Computed values

wurtzite AlN in P63mc, Si on Al's site next to a vacancy of Al, charge +1, spin 3/2, about C1 symmetry, nucleus: Al with 4 N at 1.86 to 1.92 Å, 4.6 Å from the atom with the most spin by DD-PBE0 on HSE06 geometries (remark: the ground state is unsure) -> aluminum-27 nuclear quadrupole coupling eQV_zz/h -4.76 MHz, atomic spin population (Voronoi partitioning) -0.002 electrons
α-aluminium oxide, Sc substituting for Al, charge -1, spin 1/2, about C1 symmetry, nucleus: Al with 6 O at 1.84 to 2.00 Å, 2.85 Å from the atom with the most spin by DD-PBE0 on HSE06 geometries -> aluminum-27 nuclear quadrupole coupling eQV_zz/h 2.46 MHz, atomic spin population (Voronoi partitioning) 0.002 electrons